Computed values

InGaZnO₄ in a low-density amorphous state at 4.75 g/cm³, O atom (bonded to 3 In and 1 Ga at 1.91 to 2.65 Å), non-defective cell, melt-quench realization 2 | HSE06 on r2SCAN geometries (remark: such values missed their lab check; a learned potential made the glass) | C_Q (e²qQ/h) of ¹⁷O 4.48 MHz